DFT results

With harmonic transition-state theory on r²SCAN+rVV10//rev-vdW-DF2, we obtain for the reaction AlH3(N(CH3)3)* → AlH2(N(CH3)3)* + H* on Ru(0001) precovered with 13.8 Al per nm² (slab area 1.02 × 10⁻¹⁴ cm² per cell) (remark: the same calculation in rev-vdW-DF2 missed its lab check on clean surfaces' barriers; an adsorbed state may be short-lived; the surface itself rearranges; no saddle, as the path falls straight to the products; may be too fast, as any rise to the separated fragments isn't counted; further bonds break past the saddle) a log10 of the forward rate constant in s⁻¹ (200 °C) of 13.0, a log10 of the forward rate constant in s⁻¹ (300 °C) of 13.1 and a log10 of the forward rate constant in s⁻¹ (400 °C) of 13.1.
Calculations on the reaction MoCl₅* + H* → MoCl₄* + HCl* on Mo(110) precovered with 10.7 H per nm² (slab area 1.12 × 10⁻¹⁴ cm² per cell) with harmonic transition-state theory on rev-vdW-DF2 (remark: this method missed its lab check on clean surfaces' barriers; the layer rearranges into a higher form than its reference, and a lower one may exist; an adsorbed state may be short-lived; it may split as it lands; a ligand has nearly left the adsorbed molecule; only an estimate, as no saddle converged; may be too fast, as any rise to the separated fragments isn't counted) yield a log10 of the forward rate constant in s⁻¹ (200 °C, per site at unit coverages) of -5.6, a log10 of the forward rate constant in s⁻¹ (300 °C, per site at unit coverages) of -2.3 and a log10 of the forward rate constant in s⁻¹ (400 °C, per site at unit coverages) of 0.0.